Computed values

| Compound | Space group | Theory | Remark | net spin moment [Bohr magnetons per atom] |
|---|---|---|---|---|
| MnPd | Pm-3m | r2SCAN+rVV10 | in its own antiferromagnetic order | 0.00 |